Calculated properties

With r2SCAN, we obtain for BaCr4InO7 (F-43m) a formation energy from the elements of -1.9 eV/atom.

With WC, we obtain for Sr3CaO4 (Cmmm) a formation energy from the elements of -3.0 eV/atom.

Calculations on Mo3ReSe4Te4 (Pm) with SCAN (remark: doubtful: it includes the strain energy of another functional's geometry) yield a formation energy from the elements of -0.3 eV/atom.

With r2SCAN, we obtain for Ir4As4Te3Se (R3) a formation energy from the elements of -0.5 eV/atom.

With PBEsol, we obtain for BeS (P42/mnm) a formation energy from the elements of -1.0 eV/atom. In the lab, BeS (F-43m) shows a formation enthalpy of -238 kJ/mol (298 K).

With MACE-MPA-0 (machine-learned potential), we obtain for In2Al4N5P (P3m1) a formation energy from the elements of -0.7 eV/atom.

Calculations on lithium niobate-type ZnGeO3 with TM (remark: doubtful: it includes the strain energy of another functional's geometry) yield a formation energy from the elements of -1.6 eV/atom.

Calculations on BeZnSi2As4 (I-42m) with HSE06 (remark: doubtful: it includes the strain energy of another functional's geometry) yield a formation energy from the elements of -0.3 eV/atom.